Computed values

ωB97X-D3(BJ) predicts that gaseous Si(NH2)3(OCH2CH3) has a μ of 1.07 D. ωB97M-V without VV10//ωB97X-D3(BJ) gives gaseous Ni(CO)2(CNMe) (name: dicarbonyl(methyl isocyanide)nickel) a dipole moment μ of 5.79 D. scalar-relativistic r2SCAN predicts that a pair of neutral Nb and Bi atoms in vacuum (lowest-energy state found, μ > 0 for Bi(δ+) polarity) has a net electric dipole at a pair distance of 0.4 Å of -3.07 D, a net electric dipole at a pair distance of 0.45 Å of -2.37 D, a net electric dipole at a pair distance of 0.5 Å of -4.67 D, a net electric dipole at a pair distance of 0.6 Å of -5.28 D, a net electric dipole at a pair distance of 0.7 Å of -4.81 D and a net electric dipole at a pair distance of 0.8 Å of -4.34 D. PBE0-D3(BJ) gives gaseous Mo(NMe2)6 a μ of 0.00 D, an energy of the highest-lying occupied molecular orbital of -5.58 eV, a theoretical HOMO-LUMO energy gap of 3.99 eV, a zero-point vibrational correction of 1297.7 kJ mol⁻¹, a S°_298 of 705 J/(mol K) and a strongest IR band position (harmonic) of 2967 cm-1. PBE0-D3(BJ) gives gaseous Zr(MeCp)(NH2)3 a μ of 0.46 D, an energy of the highest-lying occupied molecular orbital of -6.51 eV, a theoretical HOMO-LUMO energy gap of 6.21 eV, a zero-point vibrational correction of 488.4 kJ mol⁻¹, a S°_298 of 482 J/(mol K) and a strongest IR band position (harmonic) of 612 cm-1. rev-vdW-DF2 gives gaseous ZnC9H21NO, the monomer of Zn2(C7H16NO)2(Et)2 (C7H16NO has SMILES CN(C)CCC(C)(C)[O-]) (from the crystal with space group P21/c, 2 formula units per primitive cell) a μ of 3.79 D and a lowest harmonic wavenumber of 34 cm-1. PBE0-D3(BJ) gives gaseous Pd(EtCp)2 (remark: a ground state's spin is unsure) a μ of 0.58 D, an energy of the highest-lying occupied molecular orbital of -4.48 eV, a theoretical HOMO-LUMO energy gap of 2.76 eV, a zero-point vibrational correction of 730.2 kJ mol⁻¹, a S°_298 of 548 J/(mol K) and a strongest IR band position (harmonic) of 3127 cm-1. ωB97M-V without VV10//ωB97X-D3(BJ) predicts that gaseous Cu(CO)3 (name: tricarbonylcopper) has a dipole moment μ of 0.00 D. ωB97M-V without VV10//ωB97X-D3(BJ) gives gaseous Zr(NEtMe)3 (name: tris(ethylmethylamido)zirconium) a dipole moment μ of 0.39 D. ωB97X-D3(BJ) predicts that gaseous Al(acac)(CH3)2 (acac: acetylacetonate) has a μ of 4.59 D. PBE0-D3(BJ) predicts that gaseous Pt(acac)2 (acac: acetylacetonate) has a molecular dipole moment of 0.01 D, a highest occupied molecular orbital (HOMO) level of -5.95 eV, a theoretical HOMO–LUMO energy gap of 4.65 eV, a vibrational energy at 0 K of 598.5 kJ mol⁻¹ and an absolute entropy at 298 K and standard pressure of 539 J/(mol K). PBE0-D3(BJ) predicts that gaseous SiCl3(acac) (acac: acetylacetonato) has a μ of 8.14 D, an energy of the highest-lying occupied molecular orbital of -7.68 eV, a theoretical HOMO-LUMO energy gap of 5.03 eV, a zero-point vibrational correction of 314.2 kJ mol⁻¹, a S°_298 of 482 J/(mol K) and a strongest IR band position (harmonic) of 1597 cm-1. PBE0-D3(BJ) predicts that gaseous MoO2Cl2(OMe2) has a μ of 4.38 D, an energy of the highest-lying occupied molecular orbital of -8.73 eV, a theoretical HOMO-LUMO energy gap of 5.67 eV, a zero-point vibrational correction of 240.8 kJ mol⁻¹, a S°_298 of 450 J/(mol K) and a strongest IR band position (harmonic) of 1022 cm-1. PBE0-D3(BJ) predicts that gaseous MoF3(OH)2 has a μ of 2.28 D, an energy of the highest-lying occupied molecular orbital of -7.45 eV, a theoretical HOMO-LUMO energy gap of 3.36 eV, a zero-point vibrational correction of 91.8 kJ mol⁻¹, a S°_298 of 371 J/(mol K) and a strongest IR band position (harmonic) of 730 cm-1. ωB97M-V without VV10//ωB97X-D3(BJ) predicts that gaseous EtSH (name: ethanethiol) has a dipole moment μ of 1.61 D. ωB97M-V without VV10//ωB97X-D3(BJ) predicts that gaseous Ta(NtBu)(NMe2)2 (name: (tert-butylimido)bis(dimethylamido)tantalum) has a dipole moment μ of 2.26 D.